Simulation summary

According to GGA-PBEsol, rhombohedral K2Bi3Pb (space group R-3m) (remark: doubtful: the cell and its end members may not have kept one structure) has an energy of mixing ΔE_mix (reference states: KBi2 and KPb2, both in space group Fd-3m) of -0.196 meV atom⁻¹.